DFT results

coesite (silica), interstitial Si (Si_i), in the growth regime where the defect forms most readily by r2SCAN with HSE06 band edges → E_form (EF at midgap) 5.90 eV
monoclinic barium azide (001) (space group #11), outermost layer N, subsurface N, N and Ba by DFT (r2SCAN) → surface energy per unit area 0.18 J/m^2
cubic perovskite strontium cobaltite (210) (space group #221), outermost layer O (out of SrO), subsurface CoO (out of CoO2) and SrO by DFT (r2SCAN) → vacuum work function 5.97 eV
tetragonal Ba2Ca2BiSbS (112) (space group #107), outermost layer half a layer of S, subsurface Bi, from the bulk band edges by hybrid DFT (HSE06) → valence band maximum below the vacuum level 4.23 eV
tetragonal CuMg2InS4 (space group #121), vacant In site (Va_In) by hybrid DFT (HSE06) (remark: further charges may be stable) → (−2/−3) level relative to the valence band maximum 1.92 eV, (−2/−3) level's depth below the conduction band minimum 0.49 eV
monoclinic Rb2AgAs3Se6 (space group #14), vacant As site (Va_As), 4e site, x = 0.39, y = 0.16, z = 0.51, in the growth limit that most favours the defect by r2SCAN+rVV10 with HSE06 band edges (remark: further charges may be stable) → defect formation energy ΔHD,q (q = +1, EF = EV) 0.19 eV, defect formation energy ΔHD,q (q = 0, EF = EV) 1.15 eV, defect formation energy ΔHD,q (q = -1, EF = EV) 1.90 eV, defect formation energy ΔHD,q (q = -3, EF = EV) 4.71 eV
tetragonal ZrMnRh2 (001) (space group #123), outermost layer half a layer of ZrMn, subsurface 2 Rh by DFT (r2SCAN) → Zr surface-atom displacement along the outward normal, referenced to the slab center -0.19 Å, Mn surface-atom displacement along the outward normal, referenced to the slab center -0.35 Å
orthorhombic RbCuO2 (010) (space group #63), outermost layer Rb, subsurface 2 O by DFT (r2SCAN) → surface energy per unit area 0.32 J/m^2